Computed values

Task: estimate the LDA (VWN) result for a two-dimensional (2D) nanosheet of vanadium telluride VTe2.
Answer: magnetic moment 0.1 μB per atom

Task: estimate the GGA-PBE result for the zirconium titanium niobium nitride ZrTiNbN3 (P3m1, #156).
Answer: N(E) within ~0.4 eV of EF 0.394 states/eV per atom